Calculated properties

We ran r2SCAN on interstitial argon (Ar_i) in tetragonal Ni2B [I4/mcm] and found that its volume that one added Ar atom takes up is 30.5 Å³ and its change of the cell's net moment with one Ar atom added is 0.00 μB.
When interstitial Ar in Ag2BeSnTe4 [I-42m] is calculated with r²SCAN+rVV10, the volume that one added Ar atom takes up is 22.3 Å³ and the change of the cell's net moment with one Ar atom added is 0.00 μB.